First-principles data

formula, case, functional, remark, minimum Si-Ru distance between adsorbate Si and surface Ru [angstrom]
"SiH3 on Ru(0001) precovered with 0.25 ML O in hcp sites, (2×2) cell", "molecular adsorbate, areal density 0.99 nm⁻²", RPBE, "at best metastable, as a reacted form is lower in r2SCAN+rVV10", 2.47